First-principles data

Formula; Space group; Case; Functional; Remark; Result
FeMnNi2; I-4m2; under uniaxial strain of +0.75% in the [100] direction; PET-OMat-S (machine-learned potential); not the ground state; volume 11.1 Å³ per atom
2H-CSi; P6_3mc; (11-20)-plane biaxial strain: -1%; GGA-PBEsol; -; "strain energy per atom 4.078 meV per atom; direction-averaged in-plane stress σip (positive for tension) -5.659 GPa"
Cs3AuSe; P63/mmc; on the lattice of Cs3AuS; GGA-PBE; -; theoretical band-gap energy 1.58 eV
AuCu2I3; P3m1; under uniaxial strain of +2.4% in the [11-20] direction; PBE+D3(BJ); doubtful: the differences between the cells may be largely numerical noise or rounding; electron effective mass 0.11 mₑ
WMoO6; P4mm; -1% biaxial strain in the (001) plane; GGA-PBEsol; doubtful; distance from molybdenum to the closest atom in its first coordination shell 1.697 Å
BGaP2; P-4m2; -; GGA-PBEsol; -; "C33 228.1 GPa; C44 100.8 GPa; Poisson's ratio (Hill) 0.211; calculated Vickers hardness (empirical relation) 12.68 GPa; vL (polycrystal) 7.739 km/s; polycrystalline shear wave velocity 4.685 km/s"
BiF4K; R-3m; -; DFT-LDA; doubtful; directionally averaged hole effective mass (harmonic mean) 4.427 mₑ
HgNO3; R3m; -; r2SCAN meta-GGA; doubtful; unit cell dimension c 8.685 Å